Simulation summary

At the PBE level, SmAlGe in I4_1md, No. 109 shows an electronic density of states near the Fermi level (within about 0.2 eV) of 3.666 states/eV per atom, an electron spin polarization in an energy window around E_F of 90.41 % and a largest local magnetic moment (spin contribution) of 5.550 μ_B.

According to PBEsol, InGa2AlSb4 in P1, No. 1 has a theoretical VBM–CBM gap of 0.0 eV.

According to PBEsol, MnFeCoPt in Pmm2 has an electronic density of states near the Fermi level (within about 0.4 eV) of 1.066 states/eV per atom and a largest local magnetic moment (spin contribution) of 2.609 μ_B.

At the PET-MAD-S 1.6 (machine-learned potential) level, LiCu3Sn2 in P-3m1, No. 164 shows a minimum optical phonon frequency ω_min at the Γ point (imaginary modes negative) of 42.58 1/cm.

At the r²SCAN level, HfGe2Si3N8 in C2, No. 5 (under biaxial strain of -1% in the (001) plane) shows a theoretical VBM–CBM gap of 2.4 eV.

According to PBE, S in P3_121, No. 152 has a minimum optical phonon frequency ω_min at the Γ point (imaginary modes negative) of 47.71 1/cm.

At the WC level, Rb3TaNb2O9 in Cm (remark: doubtful: it includes the strain energy of another functional's geometry) shows a ΔE_f of -2.6 eV per atom.

At the PBEsol level, TiPt6Si6 in P6/mmm, No. 191 (at 10 GPa) (remark: doubtful) shows a largest local magnetic moment (spin contribution) of 0.001 μ_B.

According to PET-OMat-S (machine-learned potential), InAlAsBi in Pmm2, No. 25 has an atomic volume of 31 A^3/atom.

At the LDA level, Pb2ZnF6 in Immm shows a hole effective mass (harmonic mean over directions) of 2.748 m_0.

At the SevenNet-l3i5 (machine-learned potential) level, Ir2Ni6GeSi3 in Pm, No. 6 shows a bulk modulus B of 180 GPa.

At the PBE+D3(BJ) level, SnSiO4 in F222 (-1% biaxial strain in the (001) plane) (remark: doubtful) shows a hole effective mass (harmonic mean over directions) of 2.093 m_0.